Task: estimate the optB88-vdW//r2SCAN+rVV10 result for the reaction APTES → C9H22NO3Si* + H* (by N-H scission, opening one of the surface's Si-O bonds; APTES = (3-aminopropyl)triethoxysilane) on methylated a-SiO2 slab modeling SiOCH, bearing 2.8 Si-CH3 groups and 1.4 OH groups per nm² (lateral cell area: 1.45 nm²) (remark: r2SCAN+rVV10 missed its lab check on barriers; one patch of a glass that a learned potential made; the slab may have a lower form).
Answer: energy barrier with respect to the adsorbed state 1.35 eV and transition-state energy referenced to the reactants at infinite separation -0.31 eV

Q: What does rev-vdW-DF2//r2SCAN+rVV10 give for the etch step H2O2(g) → H2O (near the surface, with no covalent bond to it) + O (on its neighbour Si and a further Si), with the surface's Si-Si parted (the first reaction of H2O2 near the Si-Si back bond of (*Si)2(*SiH)SiH) on Si(100)-(2×1) slab fully H-capped at the dimers, one H per dimer atom (lateral cell area of 1.18 nm²) (remark: r2SCAN+rVV10 missed its lab check on barriers; another bond may react more easily)?
A: The reaction barrier with respect to the adsorbed reactant is 0.57 eV, the energy of the TS referenced to the separated reactants is 0.30 eV, the Eb,rev is 4.97 eV and the effective barrier, defined as the largest rise from any state to a later state is 0.57 eV.

Task: estimate the HSE06-D3(BJ)//r2SCAN+rVV10 result for the etch step (*N)SnF3 + H2O(g) → *NH + SnF3(OH)(g) (H2O breaking the last Sn-N back bond; once the site has reacted with 2 HF; Sn in place of the reacting Si atom; the site also has a dative bond to *NH; the site also has a dative bond to *NH2) on NH2/NH-terminated β-Si3N4(0001) (6.0 NH2/nm², 6.0 NH/nm²) (periodic slab with a lateral area of 1.50 nm²) (remark: r2SCAN+rVV10 missed its lab check on barriers).
Answer: reaction barrier measured from the adsorbed initial state 1.54 eV, ΔE‡ measured from the separated reactants 1.01 eV, backward barrier from the surface-bound products 1.84 eV and overall barrier height (greatest energy of any state above any preceding one, desorption steps included) 2.48 eV

Task: estimate the r2SCAN+rVV10 result for the etch step (*Si)2(*SiF)GeF + F(g) → (*Si)2GeF2 + *SiF• (F• breaking the Ge-Si dimer bond, from the Ge side) on Si0.5Ge0.5(100)-(2×1) with one F per dimer atom (four-coordinate germanium site, initial bond distances 1.74 Å to fluorine and 2.40, 2.41 and 2.46 Å to silicon, 1.22 nm² cell) (remark: this method missed its lab check on barriers; a barrierless path may exist; its electronic state is in doubt; one random arrangement of the alloy; semilocal DFT tends to lower or remove radicals' barriers).
Answer: ETS − EIS 0.14 eV, energy of the TS referenced to the separated reactants -2.76 eV and Eb,rev 0.46 eV

Task: estimate the ωB97M-V//r2SCAN+rVV10 result for the reaction BuSH → SBu* + H* (by S-H scission; BuSH = butanethiol) on amorphous HfO2 with 6.7 F per nm² (1.19 nm² cell) (remark: r2SCAN+rVV10 missed its lab check on barriers; includes a rearrangement of the surface; one patch of a glass that a learned potential made; the slab has a lower form).
Answer: energy barrier with respect to the adsorbed state 0.95 eV